{"compound": "adsorbate-free Ir(111)", "system": "loss peak (mostly the O-C stretch of CH3 bonded to O) in the infrared difference spectrum (after less before, reacting groups only, field normal to the surface, 20 cm-1 line width) of the step OMe* + H* → MeOH (earlier: MeOH dissociates at a bond to H), 1.0 nm² surface cell", "method": "r2SCAN+rVV10", "remark": "not checked against measurements; the product may have lower forms", "infrared intensity lost (per cell, as that of one line of the same height) [km/mol]": 6.7}